r²SCAN predicts that an In atom (bonded to 5 O; 3.66 Å from the defect) at interstitial H (charge -1; as H on metal; nearest metals Zn at 1.7 Å, In at 2.0 Å, Zn at 2.1 Å, Ga at 2.7 Å and Ga at 3.4 Å) in InGaZnO4 quenched into the amorphous state at 270 K ps⁻¹ (remark: such values missed their lab check, which had only other elements; a learned potential made the glass; usually not the lowest form at this charge) has an indium-115 quadrupolar coupling C_Q of -251 MHz and an electric-field-gradient (EFG) asymmetry η of 0.76.